Calculated properties

compound  system  theory  remark  result
a free-standing (211) film of 5 cation layers cut from antipolar orthorhombic (Pbca) Hf0.5Zr0.5O2  indexed on a 10.0 × 5.2 × 5.1 Å cell, Hf and Zr in alternate planes, with 4 × (O replaced by 2 F) on each face per 90 Å² cell  r²SCAN+rVV10  not checked against measurements  average bond length d_avg in cation layer 1 counted from the side where the vacuum level is higher 2.119 Å; average bond length d_avg in cation layer 2 counted from the side where the vacuum level is higher 2.144 Å; average bond length d_avg in cation layer 3 counted from the side where the vacuum level is higher 2.142 Å; average bond length d_avg in cation layer 4 counted from the side where the vacuum level is higher 2.143 Å; average bond length d_avg in cation layer 5 counted from the side where the vacuum level is higher 2.120 Å
a free-standing (101) film of 8 cation layers cut from non-polar orthorhombic (Pbcn) HfO2  indexed on a 4.9 × 5.7 × 5.2 Å cell, with 2 H2O taken up on each face per 41 Å² cell  r²SCAN+rVV10  not checked against measurements  bond length averaged over cation layer 1 as counted from each of the two surfaces 2.062 Å; bond length averaged over cation layer 2 as counted from each of the two surfaces 2.096 Å; bond length averaged over cation layer 3 as counted from each of the two surfaces 2.081 Å; bond length averaged over cation layer 4 as counted from each of the two surfaces 2.082 Å
a free-standing (110) film of 10 cation layers cut from zinc blende (F-43m) ZnO  indexed on a 4.5 × 4.5 × 4.5 Å cell, 2×2 cell, with 3 H2O taken up on each face per 58 Å² cell  r²SCAN+rVV10  not checked against measurements  bond length averaged over cation layer 1 as counted from each of the two surfaces 2.029 Å; bond length averaged over cation layer 2 as counted from each of the two surfaces 1.970 Å; bond length averaged over cation layer 3 as counted from each of the two surfaces 1.969 Å; bond length averaged over cation layer 4 as counted from each of the two surfaces 1.968 Å; bond length averaged over cation layer 5 as counted from each of the two surfaces 1.968 Å